First-principles data

Calculations on a NaRaIrH6(110) slab (F-43m, No. 216) (8.4 Å film) with HSE06 (remark: doubtful: the cells may differ in a second way, such as a distortion that only some of them made, so their differences needn't come from the stated change) yield an EA of 1.43 eV. With r²SCAN+rVV10, we obtain for the (010) surface of CuPS (Pnma) (5.3 Å film) an EA of 3.67 eV. With rMS-RPBEl, we obtain for a Mg2Zn3S5(100) slab (Imm2, No. 44) (7.7 Å film) an EA of 2.85 eV. Calculations on a CaMgGe(001) slab (Pnma, No. 62) (12.4 Å film) with r2SCAN yield an EA of 2.34 eV. Calculations on the (010) surface of ScBi3Se6 (P21/m) (4.0 Å film) with HSE06 yield an EA of 4.04 eV. Calculations on a cubic CeO2(110) slab (9.5 Å film) with HISS yield an EA of 2.33 eV. Experimentally, CeO2 (Fm-3m) has an electron affinity of 4 eV (from conduction band minimum versus vacuum). With HSEsol, we obtain for a (001) film of SrS (about 15 Å thick, with Cd for the outermost Sr) an EA of 5.34 eV. With r2SCAN, we obtain for a NaLiSeO4(100) slab (I-4, No. 82) (7.9 Å film) an EA of 3.16 eV. Calculations on a Sc2Ga3AlN6(100) slab (C2/m, No. 12) (13.6 Å film) with HSE06 yield an EA of 2.52 eV. Calculations on a (100) film of InGaN2 (about 8 Å thick ({11-20} on the underlying hexagonal axes), with Y for the outermost In) with vdW-DF3-opt2 yield an EA of 3.24 eV. With rev-vdW-DF2, we obtain for a two-dimensional structure of CdI2 an EA of 4.12 eV. Calculations on the (010) surface of ScVO4 (P2/c) (15.6 Å film) with HISS yield an EA of 5.12 eV. With LDA, we obtain for a two-dimensional structure of MgMn2Cl6 (C2/m, No. 12) (1 layer) (remark: not the ground state) an EA of 4.77 eV. Calculations on the (001) surface of EuI2 (Pbca) (8.1 Å film) with HSEsol yield an EA of 1.76 eV. With r2SCAN, we obtain for an In2AlNAs2(11-20) slab (P3m1, No. 156) (7.9 Å film) an EA of 4.44 eV. With LDA, we obtain for a Rb2HOBr(010) slab (P2_1/m, No. 11) (8.8 Å film) an EA of 1.95 eV. With r2SCAN, we obtain for a CdZn4S3Se2(100) slab (I-4m2, No. 119) (3.9 Å film) an EA of 3.22 eV. With TASK, we obtain for a Li2RaSnSe4(100) slab (I-42m, No. 121) (10.7 Å film) an EA of 3.45 eV. With r2SCAN, we obtain for a two-dimensional structure of Pt3S2Te2Se2 an EA of 4.42 eV. With PBEsol, we obtain for a RaO(11-20) slab (P6_3/mmc, No. 194) (3.9 Å film) an EA of 1.10 eV. Calculations on a Ge3Si(010) slab (Pmm2, No. 25) (6.5 Å film, hydrogen-capped) with HSE06 yield an EA of 3.36 eV. Calculations on a Tl2RuCl2Br4(110) slab (C2/m, No. 12) (11.3 Å film) with HSE06 (remark: doubtful: this k-mesh is coarse for a metal) yield an EA of 5.55 eV. With HISS, we obtain for a SnZnO2(001) slab (P-1, No. 2) (22.2 Å film) an EA of 3.25 eV. With r2SCAN, we obtain for a ZrPd2O6(11-20) slab (P-31m, No. 162) (10.2 Å film) an EA of 6.37 eV.